First-principles data

We ran ωB97X-D3(BJ) on the gas-phase ligand exchange ScCp2Cl + Al(CH3)3 → Sc(CH3)CpCl + Al(CH3)2Cp and found that its new Sc–C bond length in the first product is 2.18 angstrom, its Mayer bond order of the new Sc-C bond in the first product is 1.04, its Hirshfeld atomic charge of scandium in product 1 is 0.58 e, its r(Al–C) for the bond formed in the second product is 2.26 angstrom, its second-product Mayer bond order for the newly created Al–C bond is 1.88 and its Hirshfeld (stockholder) charge on the second product's Al atom is 0.50 e.